{"compound": "substitutional N at the O site in amorphous Al2O3 between two Ru(0001) electrodes", "system": "at interface 1, 1.4 Å away from the last atomic plane of the electrode, bonded to 2×Al and 1×Ru, 10.5×10¹³ cm⁻²", "method": "DFT-r2SCAN", "remark": "one site in one model; the defect moves or rebonds away from this site; only its sign was checked against measurements", "shift in electron barrier height (positive if the EWF increases) [eV]": -0.20}
{"compound": "hydroxylated HfO2 (monoclinic) (-111), 2.3 terminal + 2.3 bridging OH/nm^2", "system": "reaction O-H* + Hf(OiPr)4 → O-Hf(OiPr)3* + iPrOH (first ligand exchange), in-plane supercell area 1.31 nm²", "method": "ωB97M-V//r²SCAN+rVV10", "remark": "not checked against measurements", "adsorption energy before reaction (negative if bound) [eV]": -4.38, "reaction energy with both reactants and products at infinite separation [eV]": -3.39, "energy change from separated reactants to products still adsorbed on the surface [eV]": -3.78, "E_des (product) [eV]": 0.39}
{"compound": "Si-CH3-terminated amorphous SiO2 (4.1 groups per nm²)", "system": "reaction C-H* + RuO4 → C-(RuO4·H)*, in-plane cell area 1.45 nm²", "method": "r²SCAN+rVV10", "remark": "one patch of a glass that a learned potential made; the slab may have a lower form", "Bader charge of the reacting C atom at the transition state [e]": -0.80, "Bader charge of the reacting H atom at the transition state [e]": 0.44}
{"compound": "gas-phase reaction Ru(EtCp)(dmpd) + SiH(NH2)3 → RuH(dmpd) + Si(NH2)3(cyclo[C(CH2CH3)CHCHCHCH])", "system": "second reactant: a molecular model of a hydride on nitride; surface modeled: silicon nitride; dmpd: 2,4-dimethylpentadienyl", "method": "PW6B95-D3(BJ)//ωB97X-D3(BJ)", "remark": "not checked against measurements; the saddle lies below the separated products; another of the model's groups binds in the highest saddle, which may lie too low", "Δ‡H at 298 K (singlet PES, referenced to separated reactants) [kJ mol⁻¹]": 167.4}
{"compound": "substitutional F at the O site in amorphous InGaZnO4", "system": "at the position of a host O atom formerly bound to In (2.05 Å), In (2.06 Å) and In (2.12 Å)", "method": "DFT-r2SCAN", "remark": "a learned potential made the glass; not checked against measurements; one site in one model", "V_O filling energy per ½F2 (charge 0 vacant, +1 occupied, εF at the CBM, negative if energy is released) [eV]": -4.44, "V_O filling energy per ½F2 (charge +2 vacant, +1 occupied, εF at the CBM, negative if energy is released) [eV]": -4.00}
{"compound": "single gas-phase pair of neutral Na and Lu atoms", "system": "most stable electronic state found, plus sign indicates excess positive charge on the Lu side", "method": "scalar-relativistic r²SCAN", "μ(R = 0.6 Å) [D]": 0.90, "μ(R = 0.7 Å) [D]": -0.71, "μ(R = 0.8 Å) [D]": -0.43, "μ(R = 0.9 Å) [D]": -0.54, "μ(R = 1 Å) [D]": -0.39, "μ(R = 1.1 Å) [D]": -0.25}
{"compound": "single I_Al defect in the first atomic layer of NiAl(110) (Al/Ni termination)", "system": "relaxed I position: off-site", "method": "r²SCAN+rVV10 on rescaled rev-vdW-DF2 geometries", "remark": "the same calculation in rev-vdW-DF2 missed its lab check on pure metals; metastable, as the impurity lies lower away from the site", "substitution energy of I for Al (I referenced to gas-phase HI minus ½ H2, Al to solid Al) [eV]": 0.63, "solute segregation energy (zero at the corresponding site 4.2 Å deep, negative where this site is more stable) [eV]": -4.54}
{"compound": "zinc blende Si0.5Ge0.5", "system": "O-H pair (O_i–H_i), an ordered alloy, charge 0, spin 1/2, about Cs symmetry, nucleus: Si with 1 H at 1.52 Å, 1 O at 1.63 Å and 2 Ge at 2.35 Å, 3.13 Å from the atom with the most spin", "method": "DFT-HSE06", "remark": "this charge is never the stable one; rough, as it's sensitive to the k-mesh; the isotropic part lacks core polarization", "isotropic hyperfine interaction with the ²⁹Si nucleus [MHz]": -11.4, "anisotropic ²⁹Si hyperfine constant b (A∥ = a + 2b) [MHz]": -2.04}